Computed values

crystal & symmetry & functional & volume [Å³ per atom] \\
\hline
orthorhombic GeGa2O4 & Ama2, no. 40 & r2SCAN+rVV10 & 14.4 \\